Simulation summary

aqueous HF attack breaking the Si-O bond of Si(CH2NH2)(OH)2-OSiH3 (cluster model of a low-k dielectric film or a silane monolayer), 3 further explicit waters, etchant at 1 mol/L, associative path
functional: PBE0-D3(BJ)/SMD//B3LYP-D4
remark: this method missed its lab check
Gibbs free energy of association of the separated reactants into the reactant complex at 25 °C: -40.6 kJ/mol
Gibbs free energy change at 25 °C from the separated reactants to transition state 1 (Si-F bond-forming step): -5.7 kJ/mol
G_rel of the intermediate (adduct, 25 °C, separated reactants as reference): -21.4 kJ/mol
ΔG(isolated reactants → transition state 2) for cleavage of the Si–O bond at 25 °C: 12.1 kJ/mol
ΔGPC relative to isolated reactants (T = 25 °C): -20.5 kJ/mol

the aqueous cleavage of the Si-O bond of Si(CH2CH2CF3)(OH)2-OSiH3 (a cluster model of a low-k film or a silane's monolayer) by HF, 3 further explicit waters, etchant at 1 mol/L, associative path
functional: PBE0-D3(BJ)/SMD//B3LYP-D4
remark: this method missed its lab check
Gibbs free energy of association of the separated reactants into the reactant complex at 25 °C: 17.8 kJ/mol
activation free energy ΔG‡ from the isolated reactants to TS1 at 25 °C (H transfer with formation of the Si-F bond): 65.7 kJ/mol
Gibbs free energy of the first intermediate (adduct) relative to the separated reactants at 25 °C: 59.0 kJ/mol
G(INT2, adduct) − G(separated reactants) at 25 °C: 54.7 kJ/mol
ΔGPC relative to isolated reactants (T = 25 °C): 12.1 kJ/mol